{"compound": "tetragonal Ge1 Nb1 S1 (001)", "space_group": "P4/nmm", "method": "r2SCAN+rVV10", "surface energy σ [J/m2]": 0.57}